First-principles data

Compound & Space group & System & Functional & Calculated band gap [eV] \\
\hline
Ga1 In2 P2 Sb1 & Imm2 & (010) face, 6.3 Å thick film & vdW-DF-C09 & 0.21 \\